Computed values

Formula; Symmetry; Method; Reflectance (450 nm) [%]; Reflectance (550 nm) [%]; Reflectance (633 nm) [%]; Reflectance (650 nm) [%]
MgAg7Al4; No. 164; DFT (r2SCAN); 65; 63; 61; 60
Y4MgPdZn2; No. 166; DFT (r2SCAN); 51; 48; 49; 48
TiCu2Al3; No. 65; DFT (r2SCAN); 52; 48; 51; 52
Ag2ZnAl3; No. 123; DFT (r2SCAN); 75; 78; 80; 81
ordered Ti2Ge0.5Si0.5; No. 124; DFT (r2SCAN); 51; 52; 54; 54
La2Rh2Ge; No. 15; DFT (r2SCAN); 50; 49; 52; 52
HfTa3V8; No. 156; DFT (r2SCAN); 63; 63; 62; 62
La3Ni7Zn2; No. 166; DFT (r2SCAN); 54; 54; 59; 60